compound; symmetry; case; theory; specific surface energy [J m⁻²]
Al4Rh2Sc5; Pbam, orthorhombic; (120) face; r2SCAN; 1.6
SnHgAg2Te2S2; C2, monoclinic; (001) face; r²SCAN+rVV10; 0.4
Ca2ZnAsN; P21/m; (012) surface; r2SCAN; 0.7
Ti2MoIn; Fm-3m; (331) surface; r2SCAN; 2.1
CuAg2AsSe4; I-4, tetragonal; (102) face; r2SCAN; 0.3
half-Heusler NbCoSb; F-43m; (111) surface; r²SCAN+rVV10; 1.4
Y2Zr3Si4; P21/c; (110) surface; r²SCAN+rVV10; 1.9
ordered Mg0.2Zn0.8Te; I-4m2, tetragonal; (001) face; r²SCAN+rVV10; 0.5
Ca3Ag3Zn8; Immm; (013) surface; r²SCAN+rVV10; 1.2
Er2FeIr3; P63/mmc; (0001) surface; r2SCAN; 2.1
InHf2; I4/mcm, tetragonal; (103) face; r2SCAN; 1.6
SnIn2Br6; R3, rhombohedral; (11-20) face; r²SCAN+rVV10; 0.2